compound  space group  case  method  remark  result
gas-phase reaction Al(N(CH3)2)I2 → AlI2 + N(CH3)2  -  -  a collision-limit estimate on ωB97M-V//PBE0-D3(BJ) with Lindemann falloff  not checked against measurements  log10 of an upper bound on the rate constant in s⁻¹ (300 °C, in 100 Pa of N2) -14.6
Ru(tmm)(CO)3 adsorbed on Ru(0001)  -  tmm: trimethylenemethane  optB88-vdW//rev-vdW-DF2  the same calculation in rev-vdW-DF2 missed its lab check on binding energies; some starts fell apart, so it may be short-lived  harmonic free energy of adsorption at 10 Pa (200 °C) -1.89 eV; harmonic free energy of adsorption at 10 Pa (300 °C) -1.59 eV; harmonic free energy of adsorption at 10 Pa (400 °C) -1.30 eV
gaseous toluene  -  C atom (bonded to H and 2 C; the 2nd highest in binding energy of 3 such), isolated-molecule calculation  RPBE ΔSCF on r2SCAN+rVV10 geometries  -  core-level C 1s binding energy (from the vacuum level, calibrated to one measured line) 289.98 eV; core-level C 1s binding-energy shift (relative to C bonded to 4 H in gaseous CH4) -0.87 eV
the gas-phase dissociation ZrMe(OMe)⁺ → ZrMe⁺ + OCH3  -  -  ωB97M-V//ωB97X-D3(BJ)  not checked against measurements  dissociation energy at 0 K 5.25 eV
the gas-phase dissociation SbO(OH)2 → Sb(OH)2 + O  -  -  r2SCAN-D4//ωB97X-D3(BJ)  not checked against measurements  bond dissociation energy at 0 K 3.42 eV
amorphous TiO2 with 4.1 OH per nm²  -  reaction C5H13O2Si* + H2 → C5H14O2Si + H* at a full inhibitor layer of trimethoxy(propyl)silane (bound by Si(nPr)(OMe)3 + H* → SiC5H13O2* + CH4O; 2.0 per nm²), 1.46 nm² cell, gas at 10 Pa  transition-state theory on r2SCAN+rVV10  this method missed its lab check on layers' densities and losses; one patch of a glass that a learned potential made  log10 of the prefactor of the reaction from the adsorbed state in s⁻¹ (250 °C) 11.8; log10 of the rate constant of the reaction from the adsorbed state in s⁻¹ (250 °C) -9.8
alpha-gallium nitride  -  iridium on the gallium site (IrGa), spin state with total moment 1 μB for defect charge +1 and 2 μB for defect charge 0  r²SCAN  such barriers missed their lab check, and real ones can be far lower  classical capture barrier from the configuration-coordinate curves (electron capture at charge +1) 0.07 eV; Marcus capture barrier (electron capture at charge +1) 0.04 eV; Marcus capture barrier (hole capture at charge 0) 0.37 eV
HF + Sn(OH)3(OSi(OH)3) → Si(OH)4 + SnF(OH)3 (in water)  -  1 mol dm⁻³ in pure water, undissociated forms, no explicit solvent  ωB97M-V/C-PCM//B3LYP-D4  checked against only a few measurements  Gibbs energy of reaction at 25 °C -25.8 kJ/mol
N dangling bond (backed by three Ga) with O in place of the N near the interface of Al2O3 on GaN(0001)  -  1.3 Å into the GaN from its (000-1) nitrogen-face interface with Al2O3 (interface 2)  HSE06  one site in one model; shallow levels aren't counted  stable charge across the gap of GaN 0.00 e
pristine Mo(110)  -  reaction MoCl5 → MoCl4* + Cl* at a full inhibitor layer of aniline (bound by aniline → C6H6N* + ½ H2; 2.6 per nm²), supercell area of 1.54 nm²  rev-vdW-DF2//r2SCAN+rVV10  not checked against measurements; the inhibitors move aside, over an unknown barrier  reaction energy (from the separated reactants to the adsorbed products) -1.39 eV
extra barium atom in organosilicate glass (SiCOH) in which every Si bears one methyl group  -  q = 0, average of the lowest-energy sites of the cells  PBEsol on r2SCAN geometries  not checked against measurements; the glass is a bond-switching model  solution energy (against bulk Ba) 0.10 eV; solution energy (against a free Ba atom) -2.02 eV
InAl7N8  Cm  erbium on the indium site, ordered phase of the alloy  HSE06  -  zero phonon line (electron capture at charge +1) 4.31 eV; relaxation energy (electron capture at charge +1) 0.72 eV; mean phonon energy (electron capture at charge +1) 70 meV; lower bound on the Huang Rhys factor (electron capture at charge +1) 10.4; classical barrier to nonradiative capture (electron capture at charge +1) 4.46 eV; emission peak if radiative (electron capture at charge +1) 3.59 eV
clean C54-TiSi2(001) surface  -  tetrakis(dimethylamido)hafnium adsorbed on a full inhibitor layer of aniline (bound by aniline → C6H6N* + H*; 4.5 per nm²), less one molecule per cell,, cell footprint 1.57 nm², gas pressure set to 10 Pa  transition-state theory on rev-vdW-DF2//r2SCAN+rVV10  not checked against measurements; other bonds change too; the slab has a lower form; with estimated vibrations  log10 of the equilibrium fractional coverage by the intact molecule, ignoring reactions (250 °C) -8.5
sinoite (disilicon dinitride oxide)  -  fluorine-oxygen pair (FO–ON), defect charge of 0  r²SCAN  -  Bader charge of N (one atom 3.2 Å from the defect's centre) -2.31 e; Bader charge of N (one atom 3.3 Å from the defect's centre) -2.29 e; Bader charge of O (one atom 3.4 Å from the defect's centre) -1.64 e; Bader charge of N (one atom 3.6 Å from the defect's centre) -2.30 e; Bader charge of Si (one atom 3.7 Å from the defect's centre) 3.15 e; Bader charge of N (one atom 4.0 Å from the defect's centre) -2.30 e
rutile germania  P4_2/mnm  copper on the germanium site (CuGe), lowest-energy configuration for each charge state  DD-r2SCAN  the supercell may bias an open shell's anisotropy; not checked against measurements  slope of the formation energy with tensile biaxial strain in the (001) plane (charge 0) -71 meV/%; slope of the formation energy with tensile strain under uniaxial stress along [100] (charge 0) -18 meV/%
InGaZnO4 with an amorphous structure  -  O atom (bonded to 1 Ga and 2 Zn; 3.90 Å from the defect) at an O vacancy (charge +2; the missing O was bonded to 2 In and 1 Zn; nearest metals Zn at 2.1 Å, In at 2.2 Å, In at 2.4 Å, Ga at 3.1 Å and Ga at 3.4 Å)  r²SCAN  such values missed their lab check; a learned potential made the glass  quadrupole coupling C_Q of ¹⁷O -2.78 MHz; field-gradient asymmetry η 0.81
F⁻-induced In–O bond scission in the In2O3 model cluster InF2(H2O)-OIn(OH)2(H2O) in water  -  3 added explicit waters, c(etchant) = 1 mol/L, via initial addition of the new group to the metal  PBE0-D3(BJ)/SMD//B3LYP-D4  this method missed its lab check; the change with temperature is unreliable; the metal has fewer neighbors than in many solids, so may react far more easily than its film; the metal may hold too few waters; ωB97M-V's barriers on metals are below measured ones; forms with a further bridge, which can be much lower, were left out  log10 of the Eyring rate per bond in s⁻¹ (80 °C, 1 mol/L of etchant) 5.5
CH2CHCH* → CH2CHC* + H* on Ir(111)  -  -  harmonic transition-state theory on optB88-vdW//rev-vdW-DF2  the same calculation in rev-vdW-DF2 missed its lab check on barriers  log10 of the forward rate constant in s⁻¹ (200 °C) 10.0; log10 of the forward rate constant in s⁻¹ (300 °C) 10.6; log10 of the forward rate constant in s⁻¹ (400 °C) 11.0; log10 of the backward rate constant in s⁻¹ (300 °C, per site at unit coverages) 8.3
gas-phase dissociative electron attachment e⁻ + GaCl2(OSiMe3) → GaCl(OSiMe3)⁻ + Cl  -  -  PBE0-D3(BJ)//ωB97X-D3(BJ)  not checked against measurements  thermochemical threshold energy at 0 K 1.39 eV
aqueous cleavage of the Ti-N bond of Ti(OOH)(OH)2-NHTi(OH)3 (a cluster model of titanium nitride in peroxide) by HF2⁻  -  3 added explicit waters, c(etchant) = 1 mol/L, via initial addition of the new group to the metal  r2SCAN-D4/SMD//B3LYP-D4  this method missed its lab check; includes the metal's uptake of water; the metal may hold too few waters; forms with a further bridge, which can be much lower, were left out  Gibbs energy of the product complex relative to the separated reactants (25 °C) -84.5 kJ/mol
bare W(110) surface  -  Cl atom (in Cl3Mo; bonded to Mo, and to 2 W of the surface) of the adsorbed product of the step MoCl4* → MoCl3* + Cl* (earlier: MoCl5 dissociates at its bond to Cl), surface coverage 0.88 nm⁻²  r2SCAN on r2SCAN+rVV10 geometries  the product may have lower forms  Bader charge of Cl (ground state) -0.63 e; Bader charge of Cl (with the core hole, counting its charge) -0.09 e; adsorbate's gain of Bader electrons with the core hole (which overstates the charge transfer) 0.66
free pair of neutral selenium and palladium atoms  -  lowest-energy electronic solution found, vs. two non-interacting atoms  scalar-relativistic PBE0  not checked against measurements  interaction energy (0.3 Å apart) 9597.1 eV; interaction energy (0.4 Å apart) 4525.2 eV; interaction energy (0.45 Å apart) 3235.3 eV; interaction energy (0.5 Å apart) 2299.0 eV; interaction energy (0.6 Å apart) 1246.6 eV; interaction energy (0.7 Å apart) 735.6 eV
CHCHCHC* dissociation to CHCHC* and CH* on the mixed Ni/Si termination of NiSi(010) (b < a < c setting)  -  -  RPBE//rev-vdW-DF2  the surface itself rearranges  activation barrier from the adsorbed reactant 1.83 eV
wet-etch step in which aqueous F⁻ together with NH4⁺ breaks the Ge-Si bond of GeH2(SiH3)-SiH3 (cluster model for SiGe)  -  microsolvated by 3 additional H2O, c(preassociated etchant) = 1 mol/L, direct path without an adduct  r2SCAN-D4/SMD//B3LYP-D4  this method missed its lab check; the change with temperature is unreliable; ωB97M-V's barriers for Ge and SiGe are far above those from measured etch rates  log10 of the Eyring rate per bond in s⁻¹ (80 °C, 1 mol/L of preassociated etchant) -14.5